With DFT-PBEsol, we obtain for ordered Ba₀.₂₅Sr₀.₇₅Al₂ [#156] an atomic volume of 24 Å³ per atom.

With DFT (r2SCAN), we obtain for AlMnMo [#107] an atomic volume of 13 Å³ per atom.

Calculations on As₄Se₃ [#166] (external pressure of 6 GPa) with DFT (LDA) yield an atomic volume of 20 Å³ per atom.

With MACE-MPA-0 (machine-learned potential), we obtain for CaIn2SnO6 [R3] an atomic volume of 14 Å³ per atom.